Computed values

Ru(acac)3/H₂O thermal ALD process for Ru on Ru(0001), doses: 10 Pa for 2 s then 100 Pa for 10 s, with 5 s purges, acac: acetylacetonate
functional: a mean-field microkinetic model on rev-vdW-DF2 (worse than guessing on published processes)
remark: this model missed its lab check; the model has no sink for the precursor's carbon, so any that stays limits growth; no growth of Ru, with solid C favoured; that may be false, as this functional puts deposition too far uphill
net Ru growth per cycle (200 °C): 0.051 atoms/nm²